* RbLaTa2O7 (space group P4/mmm), +2% biaxial strain in the (110) plane: PBEsol volume per atom 15.7 A^3/atom
* TiSi3O8 (space group P-6m2, no. 187), ordered P-6m2 structure with 30% unlike-atom pairs: r2SCAN (remark: doubtful: it includes the strain energy of another functional's geometry) ΔHf -3.05 eV/atom